With DFT (r2SCAN), we obtain for LuYAl2O6 (space group Pmn21) a formation enthalpy of -3.62 eV/atom.

Calculations on NiO₆SbSr₂ (space group I4/m) with DFT (r2SCAN) yield a formation enthalpy of -2.13 eV/atom.

Calculations on BBe₂LiO₄ (space group Pc) with DFT-PBE yield a formation enthalpy of -2.52 eV/atom.

Calculations on barium nickel fluoride (Ba₂Ni₃F₁₅) (space group P1) with r²SCAN+U yield a formation enthalpy of -2.47 eV/atom.

Calculations on barium beryllium oxide (BaBe₄O₅) (space group Pmn2₁) with DFT (r2SCAN) yield a formation enthalpy of -2.90 eV/atom.

With r²SCAN+rVV10, we obtain for thallium hafnium fluoride (Tl₂HfF₆) (space group C2/c) a formation enthalpy of -3.20 eV/atom.

Calculations on Ba2LaPuO6 (space group P21/c) with DFT (r2SCAN) yield a formation enthalpy of -3.30 eV/atom.

With DFT-PBE, we obtain for intermetallic DyMgCu₂ (space group Fm3̄m) a formation enthalpy of -0.21 eV/atom.